Simulation summary

reconstructed amorphous Al2O3 with F, recoil ejection of F from the surface, kick along the outward normal to the F atom, which has 1 F-Al bond to the surface and is outermost, 1.11 nm² cell at 0 K by r²SCAN+rVV10 on r²SCAN geometries (remark: not checked against measurements; a learned potential made the glass) => frozen-atom removal energy (to take neutral F far away with every atom frozen) 7.06 eV